First-principles data

crystal	system	method	remark	result
amorphous In-Ga-Zn-O (In:Ga:Zn = 5:1:6)	O vacancy with one H 3.5 Å away (charge 0; as H on metal; the missing O was bonded to 3 In; the metals nearest to the vacant site are In at 2.0 Å, In at 2.3 Å, In at 2.5 Å, In at 2.8 Å and Zn at 3.4 Å)	r2SCAN meta-GGA	not checked against measurements; a learned potential made the glass; it may ionize in a larger cell; this form is never the stable one in HSE06	overall ESR hyperfine broadening from In, Ga and H nuclei (standard deviation σ) 290.2 mT; standard deviation of the full EPR spectrum due to In, Ga and H hyperfine splittings excluding the largest-contributing nucleus 21.6 mT; spin PR (fraction of the ~160-atom supercell) 0.059
amorphous indium zinc oxide with an atomic In:Zn ratio of 1:3	O vacancy holding one H (charge 0; as H on metal; the missing O was bonded to 1 In and 3 Zn; nearest metals Zn at 1.6 Å, In at 2.1 Å, Zn at 2.1 Å, Zn at 2.1 Å and Zn at 3.1 Å)	HSE06 on r2SCAN geometries	not checked against measurements; a learned potential made the glass; it may ionize in a larger cell; this form is never the stable one in HSE06	overall ESR hyperfine broadening from In, Ga and H nuclei (standard deviation σ) 96.3 mT; standard deviation of the full EPR spectrum due to In, Ga and H hyperfine splittings excluding the largest-contributing nucleus 3.7 mT; spin PR (fraction of the ~150-atom supercell) 0.080
amorphous In-Ga-Zn-O (In:Ga:Zn = 3:2:1)	O vacancy with one H 3.1 Å away (charge 0; as H on metal; the missing O was bonded to 2 In and 2 Ga; the metals nearest to the vacant site are Zn at 2.2 Å, In at 2.2 Å, In at 2.3 Å, In at 2.5 Å and Ga at 3.6 Å)	LAK on r2SCAN geometries	not checked against measurements; a learned potential made the glass; it may ionize in a larger cell; this form is never the stable one in HSE06	overall ESR hyperfine broadening from In, Ga and H nuclei (standard deviation σ) 353.7 mT; standard deviation of the full EPR spectrum due to In, Ga and H hyperfine splittings excluding the largest-contributing nucleus 46.0 mT; spin PR (fraction of the ~170-atom supercell) 0.058
amorphous In-Ga-Zn oxide (In:Ga:Zn = 4:1:1)	O vacancy holding one H (charge 0; as H on metal; the missing O was bonded to 3 In; nearest metals Ga at 2.0 Å, In at 2.3 Å, In at 2.3 Å, In at 2.6 Å and In at 3.7 Å)	LAK on r2SCAN geometries	not checked against measurements; a learned potential made the glass; the structure isn't a minimum in HSE06; it may ionize in a larger cell; this form is never the stable one in HSE06	overall ESR hyperfine broadening from In, Ga and H nuclei (standard deviation σ) 89.8 mT; standard deviation of the full EPR spectrum due to In, Ga and H hyperfine splittings excluding the largest-contributing nucleus 18.9 mT; spin PR (fraction of the ~170-atom supercell) 0.037